DFT results

With r²SCAN, we obtain for Mg2SnGeS6 (R3) a lowest q = 0 optical phonon frequency ν_opt (minus sign if imaginary) of 93.23 cm^-1. With HSE, we obtain for AlB3GaN5 (R3m) a lowest q = 0 optical phonon frequency ν_opt (minus sign if imaginary) of 131.0 cm^-1. With r²SCAN, we obtain for Zn3NCl2I (Pm) a lowest q = 0 optical phonon frequency ν_opt (minus sign if imaginary) of 58.28 cm^-1, an average electronic part of the relative permittivity of 4.188 and an orientationally averaged refractive index in the long-wavelength limit of 2.046. With r²SCAN, we obtain for ordered CdSe0.5Te0.5 (Pmm2) a lowest q = 0 optical phonon frequency ν_opt (minus sign if imaginary) of 26.84 cm^-1, an average lattice thermal conductivity at room temperature of 3.688 W/m·K and a directionally averaged lattice thermal conductivity at room temperature without isotope scattering of 3.734 W/m·K. With GGA-PBEsol, we obtain for CsK3H4 (I4/mmm) (+2.4% biaxial strain in the (001) plane, other dimensions held) a lowest q = 0 optical phonon frequency ν_opt (minus sign if imaginary) of 58.40 cm^-1, an average electronic part of the relative permittivity of 2.938, an orientationally averaged refractive index in the long-wavelength limit of 1.714 and an optical anisotropy Δn (ne − no) of -0.007. With PET-OMat-S (machine-learned potential), we obtain for W2Co (Cmmm) a lowest q = 0 optical phonon frequency ν_opt (minus sign if imaginary) of 95.40 cm^-1. Calculations on GePd3 (Pm-3m) (lattice fixed to that of Pd3Sn) with HISS yield a lowest q = 0 optical phonon frequency ν_opt (minus sign if imaginary) of -79.33 cm^-1. Calculations on C4FeO4 (Ibam) (lattice fixed to that of RuC4O4) with r2SCAN+rVV10 yield a lowest q = 0 optical phonon frequency ν_opt (minus sign if imaginary) of 29.21 cm^-1. Calculations on AlInSbBi (Pmm2) (-0.8% biaxial strain in the (010) plane) with GGA-PBEsol yield a lowest q = 0 optical phonon frequency ν_opt (minus sign if imaginary) of 32.79 cm^-1. With GGA-PBEsol, we obtain for SrHg3Ga (I4mm) (on the lattice of SrZn3Ga) a lowest q = 0 optical phonon frequency ν_opt (minus sign if imaginary) of 25.02 cm^-1. Calculations on MgAl4 (I4/m) with GGA-PBEsol yield a lowest q = 0 optical phonon frequency ν_opt (minus sign if imaginary) of 177.8 cm^-1, a phonon-limited basal-plane resistivity at room temperature of 4.392 micro-ohm cm, a phonon-limited electrical resistivity ρc at room temperature of 3.831 micro-ohm cm, an electron-phonon interaction constant lambda of 0.447 and an average distance an electron travels between collisions at room temperature of 16.57 nm. With HSE, we obtain for OsRh2Ta (P4/mmm) (remark: doubtful: differences from other cells or methods may come from unequal k-meshes, smearings or other settings) a lowest q = 0 optical phonon frequency ν_opt (minus sign if imaginary) of 132.4 cm^-1. With PET-OMat-S (machine-learned potential), we obtain for Al3AsSb2 (P63mc) a lowest q = 0 optical phonon frequency ν_opt (minus sign if imaginary) of 34.37 cm^-1, an average lattice thermal conductivity at room temperature of 23.95 W/m·K, a phonon thermal conductivity κph in the plane normal to c at room temperature of 26.22 W/m·K, a c-axis κ_lat at room temperature of 19.40 W/m·K and a directionally averaged lattice thermal conductivity at room temperature without isotope scattering of 24.30 W/m·K. Calculations on AlBCd4Ir4 (C2/m) (lattice fixed to that of Ir4In4AlB) with GGA-PBEsol yield a lowest q = 0 optical phonon frequency ν_opt (minus sign if imaginary) of 65.06 cm^-1. Calculations on ordered Cd0.2Hg0.8Se (I-4) with r²SCAN yield a lowest q = 0 optical phonon frequency ν_opt (minus sign if imaginary) of 20.80 cm^-1. Calculations on BrCl5Cs2Mn (I4mm) with MACE-MPA-0 (machine-learned potential) yield a lowest q = 0 optical phonon frequency ν_opt (minus sign if imaginary) of 39.39 cm^-1. With GGA-PBEsol, we obtain for ordered RbIn0.5Al0.5S2 (P2/m) a lowest q = 0 optical phonon frequency ν_opt (minus sign if imaginary) of 62.24 cm^-1, an average electronic part of the relative permittivity of 5.554 and an orientationally averaged refractive index in the long-wavelength limit of 2.357. With SevenNet-0 (machine-learned potential), we obtain for Ir5Ni (P4/mmm) ((110)-plane biaxial strain: -2%) a lowest q = 0 optical phonon frequency ν_opt (minus sign if imaginary) of 44.24 cm^-1. With vdW-DF2, we obtain for ordered Rb0.5Li0.5Br (Immm) a lowest q = 0 optical phonon frequency ν_opt (minus sign if imaginary) of 28.56 cm^-1. With r²SCAN, we obtain for Ba5O15V4 (P-3m1) (lattice fixed to that of Ba5Nb4O15) a lowest q = 0 optical phonon frequency ν_opt (minus sign if imaginary) of -367.6 cm^-1. With GGA-PBEsol, we obtain for CdLa3O (Pm-3m) (under uniaxial strain of +2% in the [110] direction) a lowest q = 0 optical phonon frequency ν_opt (minus sign if imaginary) of 66.14 cm^-1. Calculations on BaO6PbS (P312) with DFT-LDA yield a lowest q = 0 optical phonon frequency ν_opt (minus sign if imaginary) of 63.34 cm^-1, an average electronic part of the relative permittivity of 4.311 and an orientationally averaged refractive index in the long-wavelength limit of 2.076. Calculations on InNbRbTe4Tl (I222) with GGA-PBEsol yield a lowest q = 0 optical phonon frequency ν_opt (minus sign if imaginary) of 17.40 cm^-1. With GGA-PBEsol, we obtain for ordered PbSnSe0.5S0.5Te (Pm) a lowest q = 0 optical phonon frequency ν_opt (minus sign if imaginary) of 22.36 cm^-1. With PET-OMat-S (machine-learned potential), we obtain for Al3LaPt4 (R-3m) ((11-20)-plane biaxial strain: +2.25%) a lowest q = 0 optical phonon frequency ν_opt (minus sign if imaginary) of 56.21 cm^-1. Calculations on AsGa4NP2 (I-42m) with GFN1-xTB (tight binding) yield a lowest q = 0 optical phonon frequency ν_opt (minus sign if imaginary) of 86.48 cm^-1. With r²SCAN, we obtain for CoFeGe4Mn2Y2 (C222) a lowest q = 0 optical phonon frequency ν_opt (minus sign if imaginary) of 73.97 cm^-1. Calculations on NaLiTa2S4 (P-3m1) with LDA+SOC yield a lowest q = 0 optical phonon frequency ν_opt (minus sign if imaginary) of 47.37 cm^-1. With r²SCAN, we obtain for lithium metathioborate (LiBS2) (I-42d) a lowest q = 0 optical phonon frequency ν_opt (minus sign if imaginary) of 165.9 cm^-1, an average electronic part of the relative permittivity of 5.097, an orientationally averaged refractive index in the long-wavelength limit of 2.258 and an optical anisotropy Δn (ne − no) of 0.014. With r²SCAN, we obtain for SiC (P3m1) (+3% uniaxial strain along [11-20]) a lowest q = 0 optical phonon frequency ν_opt (minus sign if imaginary) of 169.3 cm^-1. Calculations on MgHg4S4Se (R3m) with BEEF-vdW yield a lowest q = 0 optical phonon frequency ν_opt (minus sign if imaginary) of 14.35 cm^-1. Calculations on L12 Pd3Ti ((111)-plane biaxial strain: -0.75%) with MEAM (force field) yield a lowest q = 0 optical phonon frequency ν_opt (minus sign if imaginary) of 134.4 cm^-1.